DFT results

Task: estimate the LDA result for RuGe (C2/m).
Answer: density of states within about 0.2 eV of the Fermi level 0.714 states/eV per atom